Task: estimate the DD-PBE0 result for a single N-for-O substitution in amorphous-phase InGaZnO$_4$ (oxygen position formerly bound to one zinc atom at 2.16 Å and three indium atoms at 2.06, 2.21 and 2.24 Å) (remark: a learned potential made the glass; not checked against measurements, and a related check on crystals missed; a single hole may be bound too weakly; one site in one model; includes a lasting rearrangement of the glass).
Answer: transition level below conduction band (0/-1) 1.45 eV and transition level above valence band (0/-1) 2.06 eV